{"formula": "CuCN", "sg": "P63mc", "experimental value": "CuCN (phase not stated): formation enthalpy = 96.2 kJ/mol (298 K)", "xc": "r2SCAN", "energy of formation [eV/atom]": 0.40}